Task: estimate the HSE06 result for a Si DB backed by three O atoms near the Si0.75Ge0.25(001)/SiO2 interface, Si0.75Ge0.25 strained to Si (3.6 Å into the amorphous SiO2 from interface 2, total charge 0, reaction: Si-H + NH3 → Si-NH2 + H2) (remark: one path at one site in one model; an end point may not be fully relaxed; the reactants have a lower arrangement; the products have a lower arrangement; not checked against measurements).
Answer: reaction energy ΔEr (EFS − EIS) -0.24 eV

Task: estimate the r2SCAN result for a near-interface Ga dangling bond with three N back-bonds at SiO2 on both polar faces of Al0.25Ga0.75N (0.6 Å into the Al0.25Ga0.75N from interface 1, the metal face, (0001), of Al0.25Ga0.75N against SiO2, total charge 0, reaction: among the atoms of Ga• + H2O, a step that breaks Ga-O and O-H and forms Al-O, Ga-H, Ga-O and Ga-O) (remark: one path at one site in one model; may include a change elsewhere in the stack; the reactants have a lower arrangement; the products have a lower arrangement; not checked against measurements).
Answer: reaction energy ΔEr (EFS − EIS) 1.54 eV

Q: What does HISS give for V_O near the interfaces of SiO2 on polar-terminated GaN (6.1 Å into the amorphous SiO2 from interface 1, the Ga face, (0001), of GaN against SiO2, total charge +1, reaction: Si-H-Si → Si-Si + H on a nearby anion) (remark: one path at one site in one model; the products have a lower arrangement; not checked against measurements)?
A: The reaction energy ΔEr (EFS − EIS) is 1.45 eV.

Task: estimate the HSE06 result for an intact Si–N bond near the interface between Si3N4 and Si(001) (0.5 Å into the Si from interface 1, total charge 0, reaction: among the atoms of Si-N + HF, a step that breaks F-H and forms Si-F and N-H) (remark: one path at one site in one model; not checked against measurements).
Answer: reaction energy ΔEr (EFS − EIS) -0.12 eV